Computed values

r²SCAN+rVV10 run on a shorted capacitor of tetragonal (P4mm) PbTiO3 (001) between Cr(001) electrodes, 17 cation planes thick, ending in PbO, bcc Cr strained to fit the film, abrupt single-domain model, at the interface that the polarization points away from (remark: not checked against measurements) finished: interfacial O–Cr contact density (O in the film, Cr in the electrode) = 6.6 per nm², d_min(O_film–Cr_electrode) = 1.71 Å, average O(film)–Cr(electrode) contact distance = 1.71 Å, interfacial Pb–Cr contact density (Pb in the film, Cr in the electrode) = 6.6 per nm², d_min(Pb_film–Cr_electrode) = 2.70 Å, average Pb(film)–Cr(electrode) contact distance = 2.70 Å
r²SCAN+rVV10 run on tetragonal (P4mm) BaTiO3(001) sandwiched between short-circuited Cr(001) electrodes, 16 cation planes thick, ending in TiO2 below and BaO above, bcc Cr strained to fit the film, single domain, polarized away from the top interface, reached by spontaneous reversal from the opposite polarity, at the interface that the polarization points toward (remark: not checked against measurements) finished: interfacial O–Cr contact density (O in the film, Cr in the electrode) = 12.7 per nm², d_min(O_film–Cr_electrode) = 1.88 Å, average O(film)–Cr(electrode) contact distance = 1.88 Å, interfacial Ti–Cr contact density (Ti in the film, Cr in the electrode) = 31.8 per nm², d_min(Ti_film–Cr_electrode) = 2.68 Å, average Ti(film)–Cr(electrode) contact distance = 2.77 Å